Formula	Case	Functional	Remark	Adsorption energy (negative if bound) [eV]
NF3 adsorbed on dried amorphous SiO2, with strained, exposed Si and 1.4 free OH per nm²	coverage 0.69 per nm², intact	r2SCAN+rVV10	this method missed its lab check; one small patch, and a learned potential made the glass; the surface is metastable, as it has a lower form; at best metastable, as a reacted form is lower in r2SCAN+rVV10	-0.36